CCC(C)CCHC(C)O(ads) → CCC(C)CCHCO(ads) + C(ads) on Ru(10-11) / harmonic transition-state theory on r²SCAN+rVV10//rev-vdW-DF2 (remark: the same calculation in rev-vdW-DF2 missed its lab check on barriers) / log10 of the forward rate constant in s⁻¹ at 200 °C: 4.3 / log10 of the forward rate constant in s⁻¹ at 300 °C: 5.9 / log10 of the forward rate constant in s⁻¹ at 400 °C: 7.0 / common logarithm of the rate constant of the back reaction in s⁻¹ per site, at 300 °C and unit coverages: -0.9
CH2CH(CH2)O(ads) → CH2CHCH2(ads) + O(ads) on the Mo(321) surface / harmonic transition-state theory on rev-vdW-DF2 (remark: this method missed its lab check on barriers) / log10 of the forward rate constant in s⁻¹ at 200 °C: 11.5 / log10 of the forward rate constant in s⁻¹ at 300 °C: 11.8 / log10 of the forward rate constant in s⁻¹ at 400 °C: 12.1 / common logarithm of the rate constant of the back reaction in s⁻¹ per site, at 300 °C and unit coverages: -3.4
direct dissociation of CN* to adsorbed C and adsorbed N over Rh(111) / harmonic transition-state theory on RPBE//rev-vdW-DF2 / log10 of the forward rate constant in s⁻¹ at 200 °C: -3.2 / log10 of the forward rate constant in s⁻¹ at 300 °C: -0.5 / log10 of the forward rate constant in s⁻¹ at 400 °C: 1.4 / common logarithm of the rate constant of the back reaction in s⁻¹ per site, at 300 °C and unit coverages: -2.2